[PBEsol ΔSCF on r2SCAN+rVV10 geometries] AlN(10-10) (clean surface), Al atom (in C2H6Al; bonded to 2 C, and to 2 N of the surface) of reacted AlMe3 (split into C2H6Al (on Al and N) and CH3 (on Al)), θ = 1.08 nm⁻² (remark: its lab check passed, but had no case like this; other products may be lower): XPS chemical shift of Al 2p3/2 from the substrate component = 0.98 eV
[r2SCAN on r2SCAN+rVV10 geometries] clean a-InGaZnO4 slab, surface In atom (bonded to 3 O, and to C of the adsorbate; 0.5 Å below the adsorbate-free surface's top heavy atom) beside reacted ZnMe2 (split into CH3Zn (on O) and CH3 (on In)), θ = 0.86 nm⁻² (remark: one small patch, and a learned potential made the glass; other products may be lower): Bader atomic charge q(In) in the electronic ground state = 1.63 e, Bader charge on core-ionised In, counting the hole's positive charge = 2.05 e
[PBE0-D3(BJ)] the gas-phase reaction MoO(OtBu)4 → MoO(OH)(OtBu)3 + Me2C=CH2 (remark: not checked against measurements): ΔH_rxn at 298 K = 59.9 kJ mol⁻¹, ΔS_rxn at 298 K and 1 bar = 197 J/(mol K)
[r2SCAN] oxygen as an interstitial impurity at the asymmetric 35.4° Σ27 boundary (1 -4 1)∥(-11 -4 5) of bcc molybdenum, site ranked 8 of 87 by stability with a machine-learned interatomic potential (1 = most stable), 0.79 solute atoms/nm² (remark: not checked against measurements): segregation energy, E_seg = E(segregated) − E(most stable site in bulk Mo) = -2.47 eV
[PBEsol ΔSCF on r2SCAN+rVV10 geometries] α-cristobalite SiO2(101) with 4.9 single silanols per nm², O atom (in Cl3HOW; bonded to H and W) of the adsorbed product of the step O-WCl4* + H2O → O-WCl3(OH)* + HCl (earlier: WCl5 binds at O-H and loses Cl as HCl), coverage 0.61 per nm² (remark: its lab check passed, but had no case like this; the product may have lower forms; less sure, as electrons probably drifted into a level that the hole pulls down): O 1s XPS binding energy referred to the vacuum level of the surface before adsorption and calibrated to a single measured peak = 538.02 eV, XPS chemical shift of O 1s from the substrate component = 0.08 eV
[rev-vdW-DF2] the reaction SiI2N(C(CH3)(NCH3))(CH3)* → SiIN(C(CH3)(NCH3))(CH3)* + I* on Ni-terminated δ-Ni2Si(100) (axes b < a < c) (remark: not checked against measurements; an adsorbate has partly split): ΔrE for separately adsorbed species = -1.05 eV
[rev-vdW-DF2] SiCl2I2(a) → SiCl2I(a) + I(a) on the Si-terminated (10-12) face of NbSi2 (remark: this method missed its lab check; the saddle is mainly another motion than the bond's breaking): intrinsic activation energy of the surface step, from the adsorbed reactant = 0.17 eV, apparent activation barrier, referenced to the gas-phase reactant = -0.52 eV
[HSE06 on r2SCAN geometries] P42/mnm SnO2 with [Br_O] = 1.7×10²¹ cm⁻³ (3.12% of O sites), periodic array of neutral dopants, at the undoped r2SCAN lattice, site symmetry m, no spin-orbit coupling (remark: not checked against measurements; another form is close in energy, and other methods may prefer it): EF − EC (rigid-band approximation, undoped host at the same electron concentration) = 1.620 eV, rigid-band density of states at the Fermi level of the undoped host at the same electron concentration = 2.1e+21 per eV per cm³
[RPBE//rev-vdW-DF2] CH3-covered Si-terminated MnP-type RhSi(011) (cell setting b < a < c), surface cell area 1.58 nm² (remark: not checked against measurements): average chemisorption or physisorption energy per adsorbate at 0.6 per nm², negative if bound = -2.25 eV, average chemisorption or physisorption energy per adsorbate at 2.5 per nm², negative if bound = -2.25 eV, average chemisorption or physisorption energy per adsorbate at 3.8 per nm², negative if bound = -2.19 eV, average chemisorption or physisorption energy per adsorbate at 5.1 per nm², negative if bound = -2.16 eV, average chemisorption or physisorption energy per adsorbate at 6.3 per nm², negative if bound = -1.90 eV, average chemisorption or physisorption energy per adsorbate at 7.6 per nm², negative if bound = -1.69 eV
[HSE06] interstitial H near the interface of amorphous HfO2 on amorphous In2O3, 6.8 Å into the amorphous In2O3 from interface 2, bonded to 1 O at charge +1, bonded to 2 In at charge -1, Fermi level at the VBM of amorphous In2O3, against H2 molecules (remark: one site in one model; its depth differs with its charge; not checked against measurements): defect formation energy E_f for q = -1 = 4.26 eV
[r2SCAN+rVV10] Ru (0001), bare, (benzene)(1,3-cyclohexadiene)ruthenium adsorbed on a full inhibitor layer of butanethiol (bound by BuSH → C4H9S* + ½ H2; 5.7 per nm²), 1.57 nm² supercell: d_min(H_molecule–H_inhibitor) = 2.21 Å, vertical position of the precursor's Ru atom relative to the topmost non-hydrogen atom of the unperturbed layer, positive above = 3.3 Å, Bader net charge of the adsorbate = 0.01 e
[r2SCAN-D4//ωB97X-D3(BJ)] the gas-phase dissociative ionization e⁻ + CuCl(C2Me2) → CuCl⁺ + MeC≡CMe + 2 e⁻, C2Me2: 2-butyne (remark: not checked against measurements): 0 K thermochemical limit for the reaction = 11.97 eV
[a collision-limit estimate on CCSD(T)//PBE0-D3(BJ) with Lindemann falloff] the gas-phase reaction PhEt → cyclo[C(CHCH3)CHCHCHCHCH] + H, PhEt: ethylbenzene (remark: not checked against measurements): upper-limit log10 k (k in s⁻¹) at 300 °C with 100 Pa of N2 as bath gas = -16.4
[scalar-relativistic r2SCAN] free pair of neutral ruthenium and osmium atoms, sign convention: + for a positive Os end, state: lowest found: electric dipole moment at an internuclear distance of 0.9 Å = -0.82 D, electric dipole moment at an internuclear distance of 1 Å = -1.07 D, electric dipole moment at an internuclear distance of 1.1 Å = -0.69 D, electric dipole moment at an internuclear distance of 1.2 Å = -0.72 D, electric dipole moment at an internuclear distance of 1.3 Å = -0.50 D, electric dipole moment at an internuclear distance of 1.4 Å = -0.21 D
[HSE06] Al2O3 (amorphous) on (11-20) ZnO, O atom (bonded to 4 Al at 1.78 to 2.13 Å; 3.1 Å into the amorphous Al2O3 from the interface) in a stack (remark: one small model of the interface): ground-state IAO charge of O = -0.88 e
[HSE06 on r2SCAN geometries] amorphous In-Ga-Zn oxide (In:Ga:Zn = 1:2:1), O atom (bonded to 1 In and 2 Ga; 2.68 Å from the defect) at an O vacancy holding two H (charge 0; as two H on metals; the missing O was bonded to 1 In, 2 Ga and 1 Zn; nearest metals Zn at 1.9 Å, Ga at 2.0 Å, In at 2.2 Å, Ga at 3.0 Å and Ga at 3.2 Å) (remark: such values missed their lab check; a learned potential made the glass; includes a lasting rearrangement of the glass): ¹⁷O C_Q = 5.61 MHz
[HSE06] diamond-cubic Ge (space group Fd-3m, No. 227), Cu on a lattice site (CuGe), ground-state configuration in each charge state: trace of the relaxation volume tensor for q = -2, EF at the VBM = -1.0 Å³, relaxation volume ΔV_rel of the -2 charge state, Fermi energy at the conduction band edge = -17.2 Å³, lower bound over defect orientations of the formation energy change per unit tensile biaxial strain in the (001) plane, charge -2, Fermi level at VBM = -60 meV/%, (dE_f/dε_∥)_max over orientations, (001) biaxial strain, tension positive, q = -2, EF = E_VBM = 39 meV/%, minimum ∂E_form/∂ε over orientations, uniaxial tension along [110] with lateral relaxation, charge state -2, Fermi level at Ev = -30 meV/%, formation energy change per unit tensile strain under [110] uniaxial stress, highest value over orientations, q = -2, EF at the valence band maximum = 19 meV/%
[PBEsol] NiLuGe (space group Pnma, No. 62), relaxed using the r2SCAN functional, b the shortest axis and c the longest: specific Sharvin conductance, (001) plane = 0.357 ×10¹⁵ S/m², specific Sharvin conductance, (100) plane = 0.435 ×10¹⁵ S/m², specific Sharvin conductance, (010) plane = 0.606 ×10¹⁵ S/m², specific Sharvin conductance, (110) plane = 0.555 ×10¹⁵ S/m², specific Sharvin conductance, (101) plane = 0.405 ×10¹⁵ S/m², specific Sharvin conductance, (011) plane = 0.560 ×10¹⁵ S/m²
[HSE06 on r2SCAN geometries] amorphous InGaZnO_x (In/Ga/Zn molar ratio 2/1/1), O atom (bonded to 1 In, 1 Ga and 1 Zn; to 2 In and 1 Ga without the defect; 3.81 Å from the defect) at an O vacancy holding one H (charge -1; as H on metal; the missing O was bonded to 3 In and 1 Zn; nearest metals Zn at 1.8 Å, In at 2.2 Å, In at 2.7 Å, In at 2.8 Å and In at 3.4 Å) (remark: such values missed their lab check; a learned potential made the glass; it may ionize in a larger cell; metals trap two of the electrons, and in HSE06 such forms are almost never as stable as charge +1; the sign means little, as η is near 1): ¹⁷O C_Q = -3.66 MHz
[r2SCAN-D4//ωB97X-D3(BJ)] NbH2 + O⁻ channel of DEA to gaseous Nb(O)H2 (remark: not checked against measurements): 0 K thermochemical limit for the reaction = 6.34 eV
[r2SCAN + Boltzmann transport] Al2O3/Cu(100) interface with fcc Cu and a thin melt-quenched Al2O3 layer, 49×10¹⁸ atoms/m² layer, arithmetic mean of 2 samples, lateral supercell area 102 Å² (remark: this method missed its lab check; a learned potential made the layer): 1 - p (0 for a specular surface) = 0.501, surface-scattering contribution to the resistivity–thickness product per surface, thick-film limit = 5.72 μΩ cm nm
[HSE06-D3(BJ)//r2SCAN+rVV10 with a CCSD(T) cluster correction] Cl-terminated Si(001)-(2×1), reaction GeCl2(g) + Cl* → GeCl3* (insertion in a surface bond) at a surface Si atom, 2.36 nm² supercell (remark: not checked against measurements): reaction barrier with respect to the adsorbed initial state = 1.06 eV, transition-state energy relative to the separated reactants = 0.68 eV, reverse barrier = 1.05 eV, overall Ea (max. rise from any state to a later state) = 1.06 eV
[HSE06 ΔSCF] SiO2/4H-SiC(11-20) interface, O atom (bonded to 2 Si at 1.63 to 1.64 Å with an angle of 138°; 2.7 Å from the defect's centre; 3.7 Å into the amorphous SiO2 from the interface) at interstitial C (charge 0; 4.7 Å into the amorphous SiO2 from the interface) in a stack (remark: atoms' shifts narrowly missed their lab check; one small model of the interface): O 1s XPS peak shift toward higher binding energy from the average position inside the amorphous SiO2 before the defect is introduced = -0.06 eV
[LDA] P21/c Hf0.5Zr0.5O2 co-doped with 6.25% V on the cation sublattice and 3.12% N on the anion sublattice, σ = 0, single SQS configuration, Hf15Zr15V2O62N2: tr(ε^S)/3 (static, relative) = 19.4, lowest eigenvalue of the clamped static dielectric tensor = 16.3, intermediate principal static dielectric constant at constant strain = 20.8, largest principal static relative permittivity ε^S = 21.1